Simulation summary

1. hexagonal Mg2Ni3As in P63/mmc: PBEsol density of states within about 0.4 eV of the Fermi level 0.521 states/eV per atom
2. V11Ru in C2/m, Fe substituting for V (site 3 of 5), 1 in 22: LDA density of states within about 0.4 eV of the Fermi level 1.173 states/eV per atom
3. tetragonal Si5C in P-4m2, Ge atom occupying a C lattice site (Ge_C), 1 out of 8: GFN1-xTB (tight binding) density of states within about 0.4 eV of the Fermi level 0.054 states/eV per atom
4. D019 MoIr3, Ag atom occupying a Mo lattice site (Ag_Mo), 1 out of 6: OFR2 density of states within about 0.4 eV of the Fermi level 0.633 states/eV per atom
5. trigonal Sr3TaAl2O9 in P-3m1: r2SCAN density of states within about 0.4 eV of the Fermi level 0.344 states/eV per atom
6. tetragonal Ti2RhPtCu2Al2 in P-4m2, neutral Cu monovacancy (V_Cu) (site 2 of 2), cell size N_atoms = 32: r²SCAN+SOC density of states within about 0.4 eV of the Fermi level 0.576 states/eV per atom
7. trigonal SnSi4C3Ge2 in P3m1: r2SCAN density of states within about 0.4 eV of the Fermi level 0.138 states/eV per atom
8. tetragonal Mg4IrCu3 in P4/mmm, neutral Cu antisite on the Ir site (Cu_Ir), cell size N_atoms = 32: r²SCAN-L density of states within about 0.4 eV of the Fermi level 0.353 states/eV per atom
9. cubic AuIn2 in Fm-3m: HSE06 (remark: doubtful) density of states within about 0.4 eV of the Fermi level 0.274 states/eV per atom
10. MnAl in Pm-3m: HSE12s density of states within about 0.4 eV of the Fermi level 0.290 states/eV per atom, spin polarisation near the Fermi level -45.30 %, largest spin moment on one atom 3.745 μB [lab value: MnAl (τ, P4/mmm): ordered moment = 1.94 μB (for Mn)]
11. tetragonal Au4InBiSb2 in I4/mmm: PBEsol density of states within about 0.4 eV of the Fermi level 0.449 states/eV per atom
12. trigonal AgAl5 in P3m1, Cu atom occupying an Ag lattice site (Cu_Ag) (site 2 of 2), 1 out of 8: r²SCAN+D4 density of states within about 0.4 eV of the Fermi level 0.344 states/eV per atom